Simulation summary

Compound & Symmetry & Case & Theory & Remark & Result \\
\hline
Mo$_{2}$CoB$_{2}$ & - & thin (100)-oriented layer, about 11 Å thick & DFT (r2SCAN) & - & density of states within about 0.2 eV of the Fermi energy 0.670 states/eV per atom \\
SrLaCu$_{2}$Sb$_{2}$ & P$\bar{3}$m1 & - & N12-SX & - & density of states within about 0.2 eV of the Fermi energy 0.305 states/eV per atom \\
In$_{3}$Se$_{2}$S$_{2}$ & C2/m & (001) surface plane, 6.6 Å film & r2SCAN+SOC & - & density of states within about 0.2 eV of the Fermi energy 0.257 states/eV per atom \\
BaAgSb & I4$_{1}$md & (100) surface plane, 9.4 Å film & DFT (r2SCAN) & - & surface energy σ 0.78 J/m2 \\
Mg$_{3}$MnO$_{4}$ & Cmmm & nickel dopant on a manganese site, 1 in 8 & hybrid DFT (HSE06) & doubtful: it includes the strain energy of another functional's geometry & substitutional energy 0.66 eV \\
La2AsSb & P63/mmc & - & r2SCAN+rVV10 & - & heat of formation -1.59 eV per atom \\
CaY$_{3}$ & P$\bar{6}$m2 & - & DFT (r2SCAN) & - & a-axis lattice constant 3.686 angstrom; c lattice constant 12.03 angstrom \\
Zr$_{3}$Ti$_{3}$Ge$_{2}$P & P$\bar{6}$2m & niobium dopant on a titanium site, 1 in 9 & DFT (PBEsol) & - & substitutional energy 0.52 eV \\
Ta$_{3}$V$_{3}$RhNi & R3 & - & PET-OMat-S (machine-learned potential) & - & G$_{Hill}$ 86.21 GPa; modulus of elasticity (Hill average) 225.9 GPa; max. Γ phonon freq. (computed cell) 328.1 1/cm; E$_{mix}$ (ref. V$_{6}$RhNi and Ta$_{6}$RhNi, both Pm$\bar{3}$) 28.20 meV per atom; Poisson's ratio (Hill) 0.310; longitudinal sound velocity v$_{l}$ (polycrystalline) 5.144 km s⁻¹ \\
HfWO$_{4}$ & I4$_{1}$md & (100) surface plane, 10.2 Å film & MS-PBEl & - & calculated band gap E$_{g}$ 0.00 eV \\
Ta$_{4}$Mn & I4/m & (100) surface plane, 10.8 Å film & DFT (PBEsol) & - & density of states within about 0.2 eV of the Fermi energy 0.878 states/eV per atom \\
Cr$_{5}$S$_{8}$ & C2/m & - & DFT (r2SCAN) & not the ground state & largest single-site spin moment (m$_{max}$) 2.863 μ_B \\
Cd$_{2}$HgSeTe$_{2}$ & I$\bar{4}$m2 & - & PET-OMat-S (machine-learned potential) & - & bulk elastic modulus 37 GPa \\
L12 Ni$_{3}$Ge & - & copper dopant on a germanium site, 1 in 8 & optB86b-vdW & doubtful: it includes the strain energy of another functional's geometry & substitutional energy 1.67 eV \\
GdPd2Si & Pnma & (001) surface, 8.3 Å film & hybrid DFT (HSE06) & doubtful: it includes the strain energy of another functional's geometry & surface energy σ 1.50 J/m2 \\
ordered W$_{0.75}$Mo$_{0.25}$ & C2/m & lead dopant on a molybdenum site, 1 in 8 & rev-vdW-DF2 & - & density of states within about 0.4 eV of the Fermi energy 0.494 states/eV per atom \\